First-principles data

Formula	Case	Functional	Remark	Result
pristine (101̄0) face of AlN	ordered monolayer of the phosphonic acid C12H11O3P (R-PO(OH)2 → RPO3H* + H*, R = biphenyl-4-yl, H* on a surface anion), 2.59 molecules per nm², 2 per cell	rev-vdW-DF2	protons moved, so the layer isn't quite the equation's product	average number of molecule–surface bonds 2 per molecule; average distance from the adsorbate's O to the surface Al atoms it is bonded to 1.75 Å
amorphous In-Zn-O with In:Zn = 1:5	O atom (bonded to 1 In and 3 Zn; 2.94 Å from the defect) at an O vacancy holding one H (charge +1; as H on metal; the missing O was bonded to 4 Zn; nearest metals Zn at 1.9 Å, Zn at 2.0 Å, Zn at 2.1 Å, Zn at 3.1 Å and Zn at 3.1 Å)	r²SCAN	not checked against measurements; a learned potential made the glass; without the cell's charged background, about 0.2 eV higher per unit of positive charge; with the core hole its sign may differ	initial-state O 1s core-level binding energy shift relative to the O average in the defect-free film 0.36 eV; initial-state O 1s core-level shift (CLS) from the same atom's binding energy in the pristine structure -0.03 eV
tmm adsorbed on Al-terminated Ni2Al3(10-11)	tmm: trimethylenemethane	rev-vdW-DF2	this method missed its lab check	formation energy with CH₄(g) and H₂(g) as reference states 2.03 eV
hydroxylated monoclinic HfO2(-111), with 2.3 terminal OH and 2.3 bridging OH per nm²	band of the bend of OH bonded to Ga and Hf (mixed with the rock of CH3 bonded to C; the higher in wavenumber of 2 such; one mode per cell) at the reacting site after the step O-H* + GaEt3 → O-GaEt2* + C2H6, 1.3 nm² cell	r²SCAN+rVV10	not checked against measurements; the product may have lower forms	IR intensity per cell with the field normal to the surface 19 km/mol